First-principles data

According to r2SCAN meta-GGA, a neutral As vacancy in Pt5TlAs (space group P4/mmm) (28-atom cell) has a mean density of states in a window of roughly ±0.4 eV centred on EF of 0.571 states/eV per atom.
According to HSE06 hybrid DFT, a neutral C-on-Si antisite (site 1 of 6) in GeSi6C6Sn (space group Cm) (28-atom cell) has a mean density of states in a window of roughly ±0.4 eV centred on EF of 0.067 states/eV per atom.